Simulation summary

| compound | system | functional | remark | E_vac − E_CBM [eV] |
|---|---|---|---|---|
| Pb3GeSSe2Te | sheet, -0.75% uniaxial strain along a shortest lattice vector | PBEsol | doubtful | 3.7 |
| CdCoBr4 | two-dimensional (2D) nanosheet, biaxial strain ε∥ = +2% | r2SCAN | - | 5.3 |
| HfSnS4 | sheet | HSE06 | - | 6.1 |
| ZrSnS4 | two-dimensional (2D) nanosheet, in-plane uniaxial ε = +2.4%, ⊥ shortest lattice translation, other dimensions kept constant | LDA | - | 6.6 |
| Mg2ZnCl6 | two-dimensional (2D) nanosheet | PBE | - | 3.2 |
| Li4OI2 | sheet, +0.75% biaxial strain in its plane | MS2 | - | 1.1 |
| ordered In0.5Ga0.5Se | two-dimensional (2D) nanosheet | PBEsol | doubtful | 4.2 |
| ordered MoSe0.5S1.5 | two-dimensional (2D) nanosheet | r2SCAN | doubtful | 3.8 |
| InI | two-dimensional (2D) nanosheet | HSE06@PBE | - | 2.6 |
| GeBi2Te4 | sheet | r2SCAN | doubtful | 4.8 |
| HfTiS2Se2 | two-dimensional (2D) nanosheet | HSE06 | - | 5.1 |
| SnBiInTe4 | two-dimensional (2D) nanosheet, biaxial strain ε∥ = +1.5% | LDA | doubtful | 4.8 |
| ZrSe2 | two-dimensional (2D) nanosheet | rev-vdW-DF2 | - | 5.3 |
| Sn2TiS3Se3 | two-dimensional (2D) nanosheet | HSE06 | doubtful | 5.6 |
| GdLuBr6 | two-dimensional (2D) nanosheet | HSE06 | - | 3.0 |
| GeSSe | two-dimensional (2D) nanosheet | WC | doubtful | 6.2 |
| ordered W0.5Mo0.5O3 | two-dimensional (2D) nanosheet | HSE06@PBE | doubtful | 6.3 |
| TiSn2S6 | two-dimensional (2D) nanosheet | WC | - | 5.9 |
| SnSe | sheet, +2% biaxial strain in its plane | revPBE | - | 3.4 |
| W2MoS6 | two-dimensional (2D) nanosheet | PBE | - | 4.1 |
| MoTeSe | two-dimensional (2D) nanosheet | HSE06 | doubtful | 4.8 |
| MoS2 | two-dimensional (2D) nanosheet | PBE | - | 4.3 |
| V2O5 | two-dimensional (2D) nanosheet, uniaxially strained by +3% along a shortest lattice vector | PBE | - | 6.8 |
| CoNbS4 | sheet, +1.5% uniaxial strain along a shortest lattice vector | HSE06 | doubtful: the step to a band edge, which was taken from another method's bands, may not hold here | 5.0 |